glassy InGaZnO4, O atom (neighbours Zn at 1.91 Å (which has 4 O), In at 2.09 Å (5 O), In at 2.18 Å (6 O), In at 2.27 Å (6 O)), non-defective cell, melt-quench realization 4, spectrum broadened by 1 eV, photon energies calibrated using the experimental ZnO peak / r2SCAN with half a core hole (remark: such values missed their lab check; a learned potential made the glass) / O K-edge absorption threshold (taken at a cross-section of 0.25 Mb): 531.99 eV / normalized first moment of the O K-edge XAS spectrum over 528–548 eV: 538.68 eV / position of the 1st of 3 absorption peaks at the O K edge: 534.3 eV / O K-edge NEXAFS peak energy (2nd peak out of 3): 537.1 eV / energy of the 3rd of 3 peaks in the O K-edge XAS spectrum: 539.6 eV